When gaseous CoCp(NCMe)⁻ (doublet, anion of: (acetonitrile)(cyclopentadienyl)cobalt) is calculated with ωB97X-D3(BJ), the Hirshfeld charge on the Co atom is 0.01 e, the Hirshfeld charge on the cyclopentadienyl ligand is -0.49 e, the Hirshfeld charge on the acetonitrile ligand is -0.51 e, the Hirshfeld spin population on the Co atom is 1.13, the Hirshfeld spin population on the cyclopentadienyl ligand is 0.05 and the Hirshfeld spin population on the acetonitrile ligand is -0.18.